- Li2MgPH [P4/mbm]: r2SCAN+rVV10 magnetic moment per atom 0.00 Bohr magnetons per atom